DFT results

alpha-GaN, magnesium substitutional on gallium paired with a gallium monovacancy, total spin moment of 2 μB in the -2 charge state and 1 μB in the -3 charge state by DD-r2SCAN (remark: the pair isn't bound at some charges; from an extrapolated curve; such barriers missed their lab check, and real ones can be far lower) => classical capture barrier from the configuration-coordinate curves (hole capture at charge -3) 1.83 eV
corundum (Al2O3), carbon substitutional on oxygen, total spin moment of 0 μB in the +4 charge state and 1 μB in the +3 charge state by r²SCAN (remark: it has rearranged away from the named sites; the same atoms are lower as another defect; an unsure charge correction; such barriers missed their lab check, and real ones can be far lower) => classical capture barrier from the configuration-coordinate curves (hole capture at charge +3) 0.16 eV, Marcus capture barrier (hole capture at charge +3) 0.17 eV
monoclinic HfO2, barium substitutional on hafnium paired with a tantalum substitutional on hafnium, total magnetization (μB): 1 for q = 0, 0 for q = -1, metastable minimum for q = -1 by HSE (remark: one charge is never the lowest (negative U); such barriers missed their lab check, and real ones can be far lower) => classical capture barrier from the configuration-coordinate curves (electron capture at charge 0) 0.99 eV, Marcus capture barrier (electron capture at charge 0) 1.48 eV
diamond cubic Si (space group Fd-3m), C on Si's site next to interstitial Na, net spin 0 μB at charge +1 and 1 μB at charge 0 by DD-r2SCAN (remark: a lower electronic state was found; one charge is never the lowest (negative U); the pair isn't bound at some charges; one vibration describes it poorly; from an extrapolated curve; such barriers missed their lab check, and real ones can be far lower) => classical capture barrier from the configuration-coordinate curves (electron capture at charge +1) 0.21 eV
tetragonal SrTiO3, nickel substitutional on titanium, total spin moment of 0 μB in the 0 charge state and 1 μB in the -1 charge state by DD-r2SCAN (remark: one charge is never the lowest (negative U); depends on the cell's size; may include a distortion of the host itself; from an extrapolated curve; such barriers missed their lab check, and real ones can be far lower) => classical capture barrier from the configuration-coordinate curves (electron capture at charge 0) 0.46 eV
rutile (TiO2), aluminum substitutional on titanium, total spin moment of 1 μB in the 0 charge state and 0 μB in the -1 charge state by HISS (remark: depends on the cell's size; the host also self-traps holes; from an extrapolated curve; such barriers missed their lab check, and real ones can be far lower) => classical capture barrier from the configuration-coordinate curves (hole capture at charge -1) 0.09 eV, Marcus capture barrier (hole capture at charge -1) 0.08 eV
wurtzite ZnO, copper substitutional on zinc paired with an oxygen monovacancy, total spin moment of 0 μB in the +1 charge state and 1 μB in the 0 charge state by HSE (remark: a lower electronic state was found; one charge is never the lowest (negative U); one vibration describes it poorly; from an extrapolated curve; such barriers missed their lab check, and real ones can be far lower) => classical capture barrier from the configuration-coordinate curves (electron capture at charge +1) 0.24 eV, Marcus capture barrier (electron capture at charge +1) 0.26 eV, Marcus capture barrier (hole capture at charge 0) 0.01 eV
InGaZnO4 (space group P2/m), nitrogen substitutional on oxygen paired with a silicon substitutional on gallium, cation-ordered structure, O site coordinated by 2 Ga + 2 Zn (mean distance 2.03 Å), total magnetic moment 1 μB for q = +1 and 0 μB for q = 0 by HSE (remark: such barriers missed their lab check, and real ones can be far lower) => classical capture barrier from the configuration-coordinate curves (electron capture at charge +1) 0.01 eV, Marcus capture barrier (electron capture at charge +1) 0.02 eV, classical capture barrier from the configuration-coordinate curves (hole capture at charge 0) 0.06 eV, Marcus capture barrier (hole capture at charge 0) 0.02 eV